Computed values

formula  symmetry  system  theory  result
Y2NiAu  Amm2  no spin  r²SCAN  calculated band gap 0.00 eV
Br2Cl10Fe5  P2/m  -  r2SCAN+U+rVV10  ρ 3.33 g/cc; energy above the convex hull of competing phases 22 meV atom⁻¹
IrMg3  P6_3/mmc  -  r²SCAN  formation energy per atom -0.33 eV atom⁻¹
H5Hf2SiW2  P4/nmm  -  r²SCAN  net magnetization 0.00 Bohr magnetons per atom